{"compound": "dissociation of adsorbed HCOOH into CHOH* and O* on Ru(0001) bearing 1.3 2,3-dimethyl-1,3-butadiene per nm²", "system": "1.59 nm² cell, dmbd: 2,3-dimethylbutadiene", "method": "optB88-vdW//rev-vdW-DF2", "remark": "the same calculation in rev-vdW-DF2 missed its lab check on clean surfaces' barriers", "activation energy (Ea) relative to the adsorbed reactant state [eV]": 0.53}
{"compound": "CHCHCH* → CHCHC* + H* step on the (101) face of Al/Cu-terminated θ-CuAl2", "method": "r2SCAN+rVV10//rev-vdW-DF2", "remark": "the same calculation in rev-vdW-DF2 missed its lab check; the surface itself rearranges", "activation energy (Ea) relative to the adsorbed reactant state [eV]": 1.17}
{"compound": "reaction Ir(MeCp)(cod)* → Ir(cyclo[C(CH2)CHCHCHCH])(cod)* + H* on Ir(100)", "system": "cod: 1,5-cyclooctadiene", "method": "r2SCAN+rVV10//rev-vdW-DF2", "remark": "the same calculation in rev-vdW-DF2 missed its lab check", "activation energy (Ea) relative to the adsorbed reactant state [eV]": 0.55, "transition-state energy referenced to the vapour-phase reactant [eV]": -1.56}
{"compound": "Si3H8* dissociation to SiH3SiH2SiH2* + H* on the (111) face of Si-terminated NiSi2 carrying 1.7 PF3 per nm²", "system": "1.15 nm² cell", "method": "rev-vdW-DF2", "remark": "this method missed its lab check on clean surfaces' barriers; only an estimate, as no saddle converged", "activation energy (Ea) relative to the adsorbed reactant state [eV]": 0.73, "transition-state energy referenced to the vapour-phase reactant [eV]": 0.12}
{"compound": "the reaction Ru(acac)2(CO)2* → Ru(CH3C(O)CC(CH3)O)(acac)(CO)2* + H* on Al-terminated RuAl(100) precovered with 22.3 Ru per nm²", "system": "1.61 nm² cell, acac: acetylacetonate", "method": "RPBE//rev-vdW-DF2", "remark": "the program warned about an electronic state; the search may have missed a lower arrangement of the layer", "activation energy (Ea) relative to the adsorbed reactant state [eV]": 0.88, "transition-state energy referenced to the vapour-phase reactant [eV]": -0.83}
{"compound": "the reaction Al(C2H5)(acac)* → Al(C2H5)* + acac* on Al-terminated NiAl(100)", "system": "acac: acetylacetonate", "method": "RPBE//rev-vdW-DF2", "remark": "the saddle has no imaginary mode on a rigid slab", "activation energy (Ea) relative to the adsorbed reactant state [eV]": 0.61}
{"compound": "*CH3CH2OH → *CH3CH2O + *H on Mo(110) predosed with chlorine to 8.9 atoms nm⁻²", "system": "1.12 nm² cell", "method": "rev-vdW-DF2", "remark": "this method missed its lab check on clean surfaces' barriers", "activation energy (Ea) relative to the adsorbed reactant state [eV]": 0.76, "transition-state energy referenced to the vapour-phase reactant [eV]": 0.50}
{"compound": "the reaction CHOH* → COH* + H* on Al-terminated Ni2Al3(10-11)", "method": "RPBE//rev-vdW-DF2", "activation energy (Ea) relative to the adsorbed reactant state [eV]": 1.43}
{"compound": "Al(CH3)3* → Al(CH3)2* + CH3* on Br-precovered, Al-terminated Al3Ti(110) (8.6 Br/nm²)", "system": "1.4 nm² cell", "method": "optB88-vdW//rev-vdW-DF2", "remark": "the same calculation in rev-vdW-DF2 missed its lab check on clean surfaces' barriers; the surface itself rearranges; the layer rearranges into a lower form than its reference; an adsorbed state may be short-lived; it may split as it lands; the layer has a lower arrangement that the search missed; counts from the reactant's rearranged layer; the top may be too high, as its layer is in a higher form than the reactant's; may include a further rebuilding of the surface", "activation energy (Ea) relative to the adsorbed reactant state [eV]": 0.77}
{"compound": "*BH2Cl → *BH2 + *Cl over Rh(100)", "method": "rev-vdW-DF2", "remark": "this method missed its lab check", "activation energy (Ea) relative to the adsorbed reactant state [eV]": 0.02, "transition-state energy referenced to the vapour-phase reactant [eV]": -2.17}
{"compound": "reaction Ni(CH2CHCH2)(Cp)* → Ni(cyclo[CCHCHCHCH])(CH2CHCH2)* + H* on Ni-terminated δ-Ni2Si(100) (axes b < a < c) precovered with 1.9 CH2CHCH2 per nm²", "system": "1.05 nm² cell", "method": "r2SCAN+rVV10//rev-vdW-DF2", "remark": "the same calculation in rev-vdW-DF2 missed its lab check on clean surfaces' barriers; the layer rearranges into a higher form than its reference, and a lower one may exist; an adsorbate's ring lies on the surface, and has nearly left its metal; the barrier may be too high, as the path starts above the reactants' lowest state", "activation energy (Ea) relative to the adsorbed reactant state [eV]": 1.28}
{"compound": "the reaction SiH3SiH* → SiH3* + SiH* on Co/Si-terminated CoSi2(110)", "method": "optB88-vdW//rev-vdW-DF2", "remark": "the same calculation in rev-vdW-DF2 missed its lab check; the barrier may be far too high, as the path may not begin at the reactant's lowest pose", "activation energy (Ea) relative to the adsorbed reactant state [eV]": 0.93}